Calculated properties

[r2SCAN+rVV10] a-SiO₂ with 4.1 F atoms/nm², etch step (*O)3SiF + HF(g) + HF(g) → (*O)2SiF2 + *OH + HF(g) (HF breaking the Si-O back bond, with a second HF as the proton's relay), Si site, starting coordination 1 F (1.56 Å) + 3 O (1.61, 1.62, 1.64 Å), rupture of the 1.64 Å bond, lateral cell area 1.45 nm² (remark: one patch of a glass that a learned potential made; one site of one small amorphous model; the surface is metastable, as it has a lower form): zero-point vibrational energy (ZPVE) correction to the barrier height from the adsorbed state = -0.10 eV, ZPE correction to E_TS (referenced to the separated reactants) = 0.06 eV, ZPE contribution to E_coads of both molecules before reaction = 0.16 eV, ZPVE term in ΔE_r (sep. reactants → sep. products) = 0.08 eV